| crystal | symmetry | system | functional | remark | result |
|---|---|---|---|---|---|
| OH-terminated α-cristobalite SiO2(101) with 4.9 single Si-OH groups per nm² | - | band of the Si-O stretch of OH bonded to Si (one mode per cell) at the reacting site after the step O-HfCl3* + MeOH → O-HfCl2(OMe)* + HCl (earlier: HfCl4 binds at O-H and loses Cl as HCl), 1.6 nm² cell | PBEsol | not checked against measurements; the product may have lower forms; rough, from few k-points | infrared intensity (per cell, summed over both in-plane directions) 130 km/mol |
| lone Ti atom adsorbed on Cu(110) with both in-plane lattice constants expanded by 1.5% | - | - | transition-state theory on PBEsol with r2SCAN+rVV10's prefactor | not checked against measurements; the adatom is metastable, as it's lower once it enters or rearranges the surface | rate per path of hopping in the second easiest direction (25 °C) 1.3e-15 s⁻¹; rate per path of hopping in the second easiest direction (100 °C) 4.4e-10 s⁻¹; rate per path of hopping in the second easiest direction (250 °C) 0.00086 s⁻¹; rate per path of hopping in the second easiest direction (400 °C) 2.7 s⁻¹ |
| gas-phase ion-pair formation e⁻ + AlCl2(dmae) → AlCl2⁻ + dmae⁺ (rearranged) + e⁻ | - | dmae: 2-dimethylaminoethoxo | CCSD(T)//ωB97X-D3(BJ) | not checked against measurements | thermochemical threshold energy at 0 K 8.56 eV |
| silicon at the coincidence-lattice interface of iridium (111) with the nitrogen-terminated (0001) face of WC-type TaN | - | most stable interstitial site that displaces no host atom, one solute atom per 1.02 nm², matched at 16:13 surface cells, rotated by 13.9°, TaN strained by 2.7% and 2.7% | r2SCAN | not checked against measurements; an idealized interface, with no sites tried inside the TaN | segregation energy from a substitutional site in bulk Ir (negative if bound) -0.94 eV |
| 2H-WS2 | P63/mmc | C on S's site next to a vacancy of W, 2H polytype, at the measured lattice, charge 0, C1 symmetry, local vibrational mode: the highest of 6 | r2SCAN | - | share of the mode's kinetic energy (on the defect's C) 0.86; share of the mode's kinetic energy (on an S 1.80 Å from the defect's C) 0.09; share of the mode's kinetic energy (on an S 1.81 Å from the defect's C) 0.05; angle of the motion from the c axis (for the defect's C) 43 degrees |
| CH3 adlayer on Al-terminated tetragonal D0₂₃ ZrAl3(110) | - | 1.47 nm² cell | rev-vdW-DF2 | the surface itself rearranges | work function (6.8 per nm²) 4.48 eV; mean Bader charge per adsorbate (6.8 per nm²) -0.71 e; work function (10.2 per nm²) 4.41 eV; mean Bader charge per adsorbate (10.2 per nm²) -0.72 e |
| Ga7AlAs8 | F-43m | Sr on Al's site, an ordered alloy, with the pure elements as reservoirs | HSE06 | not checked against measurements | formation energy with Fermi level in mid gap 1.72 eV; most stable charge with Fermi level in mid gap -1 e; formation energy with Fermi level at valence band top (charge 0) 2.04 eV; formation energy with Fermi level at valence band top (charge -1) 2.46 eV |
| NiSi | Pnma | bromine interstitial defect, Br takes a site of Si and pushes that atom out, under 1 bar of Br2, if no compound forms | PBEsol on rescaled r2SCAN geometries | not checked against measurements; the small cell strains the interstitial, raising its energy | log10 of the solubility in Br atoms per host atom (100 °C) -74.6; log10 of the solubility in Br atoms per host atom (400 °C) -43.5; log10 of the solubility in Br atoms per host atom (800 °C) -29.0 |